First-principles data

compound  space group  system  functional  remark  result
hydroxylated monoclinic HfO2(-111) slab carrying 2.3 bridging and 2.3 terminal OH groups per square nanometer  -  band of the skeletal bend at S bonded to C and three O (the lower in wavenumber of 2 such; 2 modes per cell) at the reacting site after the step OH* + MeSO3H → O3SMe* + H2O, 1.3 nm² cell  r2SCAN+rVV10  such values missed their lab check in r2SCAN+rVV10; the product may have lower forms  harmonic vibrational frequency (intensity-weighted average) 388 cm^-1; harmonic wavenumber after deuteration (H → D) 370 cm^-1
the reaction AlH3(N(CH3)3)* → AlH2(N(CH3)3)* + H* on Al-terminated Al3Ta(110) precovered with 5.7 I per nm²  -  1.4 nm² cell  harmonic transition-state theory on optB88-vdW//rev-vdW-DF2  the same calculation in rev-vdW-DF2 missed its lab check on clean surfaces' barriers; the layer rearranges into a higher form than its reference, and a lower one may exist; an adsorbed state may be short-lived; may be too fast, as any rise to the separated fragments isn't counted  decadic logarithm of the forward rate coefficient in s⁻¹ at 200 °C 9.7; decadic logarithm of the forward rate coefficient in s⁻¹ at 300 °C 10.3; decadic logarithm of the forward rate coefficient in s⁻¹ at 400 °C 10.7
Sn on Ga's site with added H near the interface of amorphous Al2O3 on β-Ga2O3(-201)  -  2.3 Å into the β-Ga2O3 from interface 1  HSE06  one site in one model; its depth differs with its charge; not checked against measurements  binding energy (positive if bound) relative to a free H atom (Fermi level at the VBM of β-Ga2O3) 5.02 eV; binding energy (positive if bound) relative to a free H atom (Fermi level at mid-gap of β-Ga2O3) 2.92 eV; binding energy (positive if bound) relative to a free H atom (Fermi level at the CBM of β-Ga2O3) 0.83 eV
InAlP2 (P-4m2) with Cd on 3.12% of the In sites (3.4×10²⁰ cm⁻³)  -  ordered alloy, periodic array of neutral dopants, at the undoped r2SCAN lattice, no spin-orbit coupling  LAK on r2SCAN geometries  not checked against measurements  Bloch spectral weight of the unfolded band at the Fermi level E_F 63 %; fraction of the band's weight on cadmium at the Fermi surface 5.7 %; host band weight on the substitution site before doping (at the Fermi surface) 0.5 %
rutile SnO2  P42/mnm  Ga on Sn's site next to N on O's site, charge +4, C1 symmetry, atom: the defect's N, with 2 O as neighbours  r2SCAN  -  single-atom spring constant k_max along the stiffest direction with all other atoms clamped 49.2 eV/Å²; on-site force constant along the intermediate principal axis (all other atoms fixed) 46.4 eV/Å²; self-force constant along the softest principal axis with the rest of the lattice frozen 6.39 eV/Å²
CH3F* dissociation to CH3* and F* on NiSi(010) with mixed Ni/Si termination (indexed with b < a < c)  -  -  rev-vdW-DF2  not checked against measurements  reaction energy with each species adsorbed separately -2.71 eV
HF-exposed β-Si3N4(0001) with 6.0 OH/nm² and 6.0 NH/nm², after 4.0 HF/nm² had adsorbed  -  1.50 nm² cell  r2SCAN+rVV10  a rebuilt layer, which a real surface needn't reach; the starting surface has a lower form  ΔE_vac vs. the unmodified surface (referenced to the potential deep in the slab) -0.78 eV
4H-SiC  No. 186  C_Si-Mg_Si complex, on the hexagonal site of Si and the quasi-cubic site of Si, net spin 2 μB at charge 0 and 1 μB at charge -1, in a metastable form at charge -1  r2SCAN  the spin is unsure; such energies were too low in their lab check  vertical transition energy for radiative electron capture, initial charge state 0 1.85 eV; vertical photoionization energy for electron emission from charge state -1 2.33 eV; vertical emission energy for radiative capture of a hole by the defect in charge state -1 0.28 eV; vertical absorption energy for exciting a valence band electron to the defect at charge 0 0.75 eV
tungstenite (WS2)  No. 194  N_S-N_S complex, 2H polytype, at the measured lattice, charge 0, Cs symmetry, local vibrational mode: the 2nd highest of 8, shared by the defect's N and N  PBEsol  -  harmonic vibrational frequency 608 cm^-1
isolated W adatom on Ru(0001) whose top layer contains Pd at a fraction of 1/4  -  -  RPBE  not checked against measurements; the added element's arrangement is assumed  surface migration energy by the hopping mechanism, easiest direction 1.659 eV
OH-terminated amorphous InGaZnO4 (6.9 OH nm⁻²)  -  band of the O-H stretch of weakly hydrogen-bonded OH bonded to Ga and W (one mode per cell) at the reacting site after the step O-H* + WF6 → O-WF5* + HF, 1.2 nm² cell  r2SCAN+rVV10  one small patch, and a learned potential made the glass; the product may have lower forms  average length of the stretching bonds 0.971 Å; Cartesian spring constant between the bonded atoms along the internuclear axis 45.3 eV/Å²; hydrogen-to-oxygen distance in the hydrogen bond 2.26 Å
silicon dangling bond backed by one germanium, one oxygen and one silicon atom near the interface of HfO2/SiO2 on Si0.5Ge0.5(001) strained to the silicon lattice  -  0.7 Å into the Si0.5Ge0.5 from interface 1, the upper (001) face of Si0.5Ge0.5 against SiO2, total charge 0, reaction: among the atoms of Si• + H2S, a step that breaks Ge-Si, Hf-S and S-H and forms Si-H and Si-S  HISS  one path at one site in one model; a more direct path may be much lower; not checked against measurements  forward activation energy 2.01 eV; E_TS − E_FS 1.81 eV
wurtzite AlN  P63mc  S on N's site next to Si on Al's site, charge +1, spin 1/2, about Cs symmetry, nucleus: N with 1 Si at 1.78 Å and 3 Al at 1.93 Å, 1.78 Å from the atom with the most spin  HSE06  -  isotropic hyperfine parameter A_iso of ¹⁴N 27.5 MHz; nitrogen-14 anisotropic hyperfine parameter (A∥ − a)/2 1.93 MHz; C_Q(¹⁴N) 1.01 MHz; η 0.50; net unpaired spin inside the atomic Voronoi polyhedron 0.050 electrons; l = 0 projected spin population in the atom's PAW sphere 0.009 electrons
tetragonal SrTiO3  -  point defect Co_Ti, charge -2, spin 3/2, about Ci symmetry  r2SCAN on HSE06 geometries  some of the distortion may be the host's own  sum of Co atomic spin populations 2.68 electrons; sum of O atomic spin populations 0.31 electrons; sum of Sr atomic spin populations -0.01 electrons; sum of Ti atomic spin populations 0.02 electrons
first transition state (TS1) in the aqueous reaction of H2O with Ge(OH)F2-SiH3 (SiGe model cluster, Ge-Si bond cleavage)  -  3 further explicit waters, in pure water, associative path; at this point: Ge-O forms and H transfer  ωB97M-V/SMD//B3LYP-D4  -  Ge-Si Wiberg bond order (bond to the leaving group) 0.91; IAO charge on the central Ge atom 1.41 e; charge of the departing Si atom in the intrinsic atomic orbital basis 0.41 e; Wiberg index of the developing Ge···O bond 0.37
a-InZnO (In:Zn = 5:1)  -  In atom (bonded to 4 O and 1 H; to 5 O without the defect; 2.05 Å from the defect) at an O vacancy holding two H (charge 0; as two H on metals; the missing O was bonded to 2 In and 1 Zn; nearest metals Zn at 1.9 Å, In at 2.2 Å, In at 2.4 Å, Zn at 3.2 Å and In at 3.4 Å)  r2SCAN  such values missed their lab check, which had only other elements; a learned potential made the glass; the structure isn't a minimum in HSE06  ¹¹⁵In quadrupolar coupling constant C_Q -224 MHz; quadrupole asymmetry parameter η 0.47